DFT results

Crystal & Case & Functional & Remark & Result \\
\hline
the reaction Al(CH3)2ClF* → Al(CH3)ClF* + CH3* on Al/Ru-terminated RuAl(110) & - & harmonic transition-state theory on r²SCAN+rVV10//rev-vdW-DF2 & the same calculation in rev-vdW-DF2 missed its lab check on barriers; an adsorbate has partly split; the barrier may be too low, as DFT didn't follow the whole path; the slab's lower magnetic state isn't used & log10 of the forward rate constant in s⁻¹ (200 °C) 10.7; log10 of the forward rate constant in s⁻¹ (300 °C) 11.1; log10 of the forward rate constant in s⁻¹ (400 °C) 11.4 \\
dissociation step *CC(O)CHCO → *OCCHCO + *C on the (100) facet of Rh & - & harmonic transition-state theory on optB88-vdW//rev-vdW-DF2 & the same calculation in rev-vdW-DF2 missed its lab check on barriers & log10 of the forward rate constant in s⁻¹ (200 °C) 5.2; log10 of the forward rate constant in s⁻¹ (300 °C) 6.7; log10 of the forward rate constant in s⁻¹ (400 °C) 7.8; log10 of the backward rate constant in s⁻¹ (300 °C, per site at unit coverages) 1.2 \\
Si$_{2}$H$_{6}$* → SiH$_{3}$SiH$_{2}$* + H* on Si-terminated CoSi$_{2}$(111) with 3.4 EtCp nm⁻² preadsorbed & 1.49 nm² of surface per periodic cell & harmonic transition-state theory on rev-vdW-DF2 & this method missed its lab check on clean surfaces' barriers; the layer has a lower arrangement that the search missed; the barrier may be too high, as the path starts above the reactants' lowest state; a lower path may have been missed & log10 of the forward rate constant in s⁻¹ (200 °C) -11.3; log10 of the forward rate constant in s⁻¹ (300 °C) -7.4; log10 of the forward rate constant in s⁻¹ (400 °C) -4.6; log10 of the reaction probability per collision from the gas (300 °C, if the layer doesn't block it) -19.6 \\
surface reaction (CH3)2NNH2_ads → N(CH3)2_ads + NH2_ads on Mo(110) with an I precoverage of 5.3 × 10¹⁴ atoms/cm² & slab area 1.12 × 10⁻¹⁴ cm² per cell & harmonic transition-state theory on optB88-vdW//rev-vdW-DF2 & the same calculation in rev-vdW-DF2 missed its lab check on clean surfaces' barriers; the barrier may be too high, as the path starts above the reactants' lowest state; the layer rearranges into a higher form than its reference, and a lower one may exist; may be too fast, as any rise to the separated fragments isn't counted & log10 of the forward rate constant in s⁻¹ (200 °C) 4.7; log10 of the forward rate constant in s⁻¹ (300 °C) 6.0; log10 of the forward rate constant in s⁻¹ (400 °C) 6.9 \\
SiH$_{4}$* → SiH$_{3}$* + H* on Co/Si-terminated CoSi(100) with 1.3 iPr-amd per nm² & 1.56 nm² cell, iPr-amd: N,N'-diisopropylacetamidinate & harmonic transition-state theory on r²SCAN+rVV10//rev-vdW-DF2 & the same calculation in rev-vdW-DF2 missed its lab check on clean surfaces' barriers; it may split as it lands; the saddle has no imaginary mode on a rigid slab; the saddle is mainly another motion than the bond's breaking; the slab's lower magnetic state isn't used & log10 of the forward rate constant in s⁻¹ (200 °C) 12.1; log10 of the forward rate constant in s⁻¹ (300 °C) 12.2; log10 of the forward rate constant in s⁻¹ (400 °C) 12.2 \\
SiI$_{3}$CH$_{2}$CHCH$_{2}$* → SiI$_{2}$CH$_{2}$CHCH$_{2}$* + I* on the Ni/Si-terminated NiSi(010) surface (lattice parameters b < a < c) & - & harmonic transition-state theory on RPBE//rev-vdW-DF2 & - & log10 of the forward rate constant in s⁻¹ (200 °C) 10.2; log10 of the forward rate constant in s⁻¹ (300 °C) 10.7; log10 of the forward rate constant in s⁻¹ (400 °C) 11.0; log10 of the backward rate constant in s⁻¹ (300 °C, per site at unit coverages) -1.6; log10 of the reaction probability per collision from the gas (300 °C) -5.2 \\
dissociation of adsorbed MoOBr into adsorbed MoBr and O on Mo/Si-terminated tetragonal MoSi$_{2}$(110) & - & harmonic transition-state theory on r²SCAN+rVV10//rev-vdW-DF2 & the same calculation in rev-vdW-DF2 missed its lab check on barriers; the saddle has no imaginary mode on a rigid slab & log10 of the forward rate constant in s⁻¹ (200 °C) -2.0; log10 of the forward rate constant in s⁻¹ (300 °C) 0.6; log10 of the forward rate constant in s⁻¹ (400 °C) 2.4; log10 of the backward rate constant in s⁻¹ (300 °C, per site at unit coverages) 7.6 \\
loss of one H atom from adsorbed HCOOH to the Ir(211) surface, leaving COOH* and H*, at a CO precoverage of 9.1 per nm² & 1.09 nm² of surface per periodic cell & harmonic transition-state theory on RPBE//rev-vdW-DF2 & the reactant is unbound in this method, so this means little & log10 of the forward rate constant in s⁻¹ (200 °C) 3.9; log10 of the forward rate constant in s⁻¹ (300 °C) 5.4; log10 of the forward rate constant in s⁻¹ (400 °C) 6.5 \\
the reaction CH3N(CH3)CH2C(CH3)O* → CH3CCH2N(CH3)CH3* + O* on Al-terminated Ni2Al3(10-11) & - & harmonic transition-state theory on RPBE//rev-vdW-DF2 & the barrier may be far too high, as the path may not begin at the reactant's lowest pose & log10 of the forward rate constant in s⁻¹ (200 °C) 1.9; log10 of the forward rate constant in s⁻¹ (300 °C) 3.9; log10 of the forward rate constant in s⁻¹ (400 °C) 5.4; log10 of the backward rate constant in s⁻¹ (300 °C, per site at unit coverages) -8.6; log10 of the reaction probability per collision from the gas (300 °C) -1.9 \\
dissociation of adsorbed HCl into adsorbed Cl and H on Si-terminated IrSi(011) (lattice axes ordered b < a < c) precovered with 10.2 P per nm² & 1.57 nm² of surface per periodic cell & harmonic transition-state theory on optB88-vdW//rev-vdW-DF2 & the same calculation in rev-vdW-DF2 missed its lab check on clean surfaces' barriers; the surface itself rearranges & log10 of the forward rate constant in s⁻¹ (200 °C) 7.7; log10 of the forward rate constant in s⁻¹ (300 °C) 8.5; log10 of the forward rate constant in s⁻¹ (400 °C) 9.0; log10 of the reaction probability per collision from the gas (300 °C) -3.5 \\
reaction AlH(CH3)2* → AlH(CH3)* + CH3* on Al/Ni-terminated NiAl(110) precovered with 3.0 (EtCp) per nm² & 1.64 nm² of surface per periodic cell & harmonic transition-state theory on RPBE//rev-vdW-DF2 & the saddle has no imaginary mode on a rigid slab & log10 of the forward rate constant in s⁻¹ (200 °C) 6.2; log10 of the forward rate constant in s⁻¹ (300 °C) 7.3; log10 of the forward rate constant in s⁻¹ (400 °C) 8.1 \\
decomposition of surface-bound CH$_{3}$N to surface-bound CH$_{2}$N and hydrogen adatom on Pt(111) & - & harmonic transition-state theory on RPBE//rev-vdW-DF2 & - & log10 of the forward rate constant in s⁻¹ (200 °C) -0.1; log10 of the forward rate constant in s⁻¹ (300 °C) 2.2; log10 of the forward rate constant in s⁻¹ (400 °C) 3.8; log10 of the backward rate constant in s⁻¹ (300 °C, per site at unit coverages) 4.9 \\
O$_{3}$(a) → O$_{2}$(a) + O(a) on the Ru(0001) surface with a preadsorbed chlorine density of 5.9 atoms/nm² & 1.02 nm² of surface per periodic cell & harmonic transition-state theory on rev-vdW-DF2 & this method missed its lab check on clean surfaces' barriers; an adsorbed state may be short-lived; it may split as it lands; no saddle, as the path falls straight to the products & log10 of the forward rate constant in s⁻¹ (200 °C) 13.0; log10 of the forward rate constant in s⁻¹ (300 °C) 13.0; log10 of the forward rate constant in s⁻¹ (400 °C) 12.9 \\
Al(CH$_{3}$CH(CH$_{2}$)CH$_{3}$)Cl* → Al(CH$_{3}$CH(CH$_{2}$)CH$_{3}$)* + Cl* on the Al-terminated D0_23-ZrAl$_{3}$(110) surface & - & harmonic transition-state theory on RPBE//rev-vdW-DF2 & - & log10 of the forward rate constant in s⁻¹ (200 °C) 11.3; log10 of the forward rate constant in s⁻¹ (300 °C) 11.5; log10 of the forward rate constant in s⁻¹ (400 °C) 11.7; log10 of the backward rate constant in s⁻¹ (300 °C, per site at unit coverages) 11.2 \\
reaction CH* → C* + H* on Si-terminated tetragonal WSi2(112) precovered with 12.1 O per nm² & 1.24 nm² of surface per periodic cell & harmonic transition-state theory on r²SCAN+rVV10//rev-vdW-DF2 & the same calculation in rev-vdW-DF2 missed its lab check on clean surfaces' barriers; the surface itself rearranges; the layer rearranges into a higher form than its reference, and a lower one may exist; may include a further rebuilding of the surface & log10 of the forward rate constant in s⁻¹ (200 °C) 5.2; log10 of the forward rate constant in s⁻¹ (300 °C) 6.6; log10 of the forward rate constant in s⁻¹ (400 °C) 7.6; log10 of the backward rate constant in s⁻¹ (300 °C, per site at unit coverages) 9.5 \\
conversion of cyclo[CH(SiCl)CHCHCHCH]* to cyclo[CH(Si)CHCHCHCH]* plus Cl* on the (210)-oriented, Si-terminated HfSi slab (axes b < c < a) & - & harmonic transition-state theory on RPBE//rev-vdW-DF2 & - & log10 of the forward rate constant in s⁻¹ (200 °C) 10.8; log10 of the forward rate constant in s⁻¹ (300 °C) 11.1; log10 of the forward rate constant in s⁻¹ (400 °C) 11.3; log10 of the backward rate constant in s⁻¹ (300 °C, per site at unit coverages) 11.1 \\
transformation of surface-bound Hf(NH$_{2}$)Br$_{4}$ into surface-bound Hf(HBr)(NH)Br$_{3}$ on the hafnium/nitrogen-terminated (100) face of HfN & - & harmonic transition-state theory on RPBE//rev-vdW-DF2 & - & log10 of the forward rate constant in s⁻¹ (200 °C) -3.1; log10 of the forward rate constant in s⁻¹ (300 °C) -0.1; log10 of the forward rate constant in s⁻¹ (400 °C) 2.1; log10 of the backward rate constant in s⁻¹ (300 °C) 12.3 \\
the reaction TiI4* → TiI3* + I* on Si-terminated C54-TiSi2(111) precovered with 5.9 I per nm² & 1.36 nm² cell & harmonic transition-state theory on rev-vdW-DF2 & this method missed its lab check on clean surfaces' barriers; the layer has a lower arrangement that the search missed; the surface itself rearranges; only an estimate, as no saddle converged; may be too fast, as any rise to the separated fragments isn't counted & log10 of the forward rate constant in s⁻¹ (200 °C) -14.0; log10 of the forward rate constant in s⁻¹ (300 °C) -9.5; log10 of the forward rate constant in s⁻¹ (400 °C) -6.4; log10 of the reaction probability per collision from the gas (300 °C, if the layer doesn't block it) -21.9 \\
MoO$_{2}$Cl$_{2}$* dissociation into MoO$_{2}$Cl* and Cl* on Si-terminated Mo$_{3}$Si(110) with 17.7 preadsorbed Mo atoms per nm² & 1.35 nm² of surface per periodic cell & harmonic transition-state theory on r²SCAN+rVV10//rev-vdW-DF2 & the same calculation in rev-vdW-DF2 missed its lab check on clean surfaces' barriers; an adsorbed state may be short-lived; it may split as it lands; may be too fast, as any rise to the separated fragments isn't counted & log10 of the forward rate constant in s⁻¹ (200 °C) 12.0; log10 of the forward rate constant in s⁻¹ (300 °C) 12.1; log10 of the forward rate constant in s⁻¹ (400 °C) 12.2 \\
the reaction SiHCl3* → SiHCl2* + Cl* on Si-terminated MnP-type RhSi(011) (axes b < a < c) precovered with 7.6 Cl per nm² & 1.58 nm² cell & harmonic transition-state theory on RPBE//rev-vdW-DF2 & the layer rearranges into a higher form than its reference, and a lower one may exist; may be too fast, as any rise to the separated fragments isn't counted; the reactant is unbound in this method, so this means little & log10 of the forward rate constant in s⁻¹ (200 °C) -24.3; log10 of the forward rate constant in s⁻¹ (300 °C) -18.0; log10 of the forward rate constant in s⁻¹ (400 °C) -13.6 \\
AlH$_{3}$* + CuCl* → AlH$_{3}$Cl* + Cu* over Al/Cu-terminated η2-CuAl(001), axes labelled so that b < c < a & - & harmonic transition-state theory on rev-vdW-DF2 & this method missed its lab check on barriers; a lower path, on which other bonds change too, may exist & log10 of the forward rate constant in s⁻¹ (200 °C, per site at unit coverages) 4.3; log10 of the forward rate constant in s⁻¹ (300 °C, per site at unit coverages) 5.7; log10 of the forward rate constant in s⁻¹ (400 °C, per site at unit coverages) 6.7; log10 of the backward rate constant in s⁻¹ (300 °C, per site at unit coverages) 6.8 \\
*MoOI$_{3}$ → *MoOI$_{2}$ + *I on Mo$_{5}$Si$_{3}$(110) (Si-terminated) & - & harmonic transition-state theory on rev-vdW-DF2 & this method missed its lab check on barriers; the barrier may be too low, as DFT didn't follow the whole path & log10 of the forward rate constant in s⁻¹ (200 °C) 9.5; log10 of the forward rate constant in s⁻¹ (300 °C) 10.1; log10 of the forward rate constant in s⁻¹ (400 °C) 10.5; log10 of the backward rate constant in s⁻¹ (300 °C, per site at unit coverages) 1.3 \\
AlH(CH$_{3}$)* → AlH* + CH$_{3}$* on the Al/Cu-terminated θ-CuAl$_{2}$(101) surface & - & harmonic transition-state theory on r²SCAN+rVV10//rev-vdW-DF2 & the same calculation in rev-vdW-DF2 missed its lab check on barriers & log10 of the forward rate constant in s⁻¹ (200 °C) 5.9; log10 of the forward rate constant in s⁻¹ (300 °C) 7.0; log10 of the forward rate constant in s⁻¹ (400 °C) 7.9; log10 of the backward rate constant in s⁻¹ (300 °C, per site at unit coverages) 7.6 \\